{"compound": "Mg3CdTe4", "space_group": "P-43m", "system": "substitutional Re on the Cd site (Re_Cd), ordered phase of the alloy", "method": "r2SCAN+rVV10", "remark": "this charge state isn't settled", "minimum Re–Te interatomic distance in charge state +1 [Å]": 2.70, "Re dopant offset from the lattice site at q = +1 [Å]": 0.01, "minimum Re–Te interatomic distance in charge state 0 [Å]": 2.70, "Re dopant offset from the lattice site at q = 0 [Å]": 0.01, "minimum Re–Te interatomic distance in charge state -1 [Å]": 2.74, "Re dopant offset from the lattice site at q = -1 [Å]": 0.02}
{"compound": "zinc blende CdTe", "space_group": "F-43m", "system": "substitutional Re on the Cd site (Re_Cd)", "method": "DD-RSH-CAM", "minimum Re–Te interatomic distance in charge state +2 [Å]": 2.61, "Re dopant offset from the lattice site at q = +2 [Å]": 0.07, "minimum Re–Te interatomic distance in charge state +1 [Å]": 2.69, "Re dopant offset from the lattice site at q = +1 [Å]": 0.02, "minimum Re–Te interatomic distance in charge state 0 [Å]": 2.76, "Re dopant offset from the lattice site at q = 0 [Å]": 0.04}